Simulation summary

When cubic RbBi2 (space group Fd-3m, no. 227) (geometry optimized at the r²SCAN level) is calculated with r²SCAN (remark: without dispersion, so weakly bound layers or chains may lie too far apart), the average Fermi velocity is 12.0 ×10⁵ m/s. We ran LAK on La7Ni3 (space group P63mc) (r2SCAN structure) and found that its average Fermi velocity is 2.12 ×10⁵ m/s. When ZrCu5 (space group F-43m) (r2SCAN structure) is calculated with r²SCAN, the average Fermi velocity is 3.93 ×10⁵ m/s. When monoclinic Sc3NiSi3 (space group C2/m, no. 12) (r²SCAN geometry, b < a < c setting) is calculated with HSE06, the average Fermi velocity is 3.90 ×10⁵ m/s. When SnTaS2 (space group P63/mmc) (r2SCAN structure) is calculated with HSE06, the average Fermi velocity is 10.7 ×10⁵ m/s. We ran r2SCAN + spin-orbit coupling on tetragonal CaRh2Si2 (space group I4/mmm, no. 139) (geometry optimized at the r²SCAN level) and found that its average Fermi velocity is 7.09 ×10⁵ m/s. When tetragonal LaPd2Si2 (space group I4/mmm, no. 139) (geometry optimized at the r²SCAN level) is calculated with r²SCAN, the average Fermi velocity is 6.78 ×10⁵ m/s. When tetragonal PdGa5 (space group I4/mcm, no. 140) (geometry optimized at the r²SCAN level) is calculated with r2SCAN + spin-orbit coupling, the average Fermi velocity is 9.91 ×10⁵ m/s.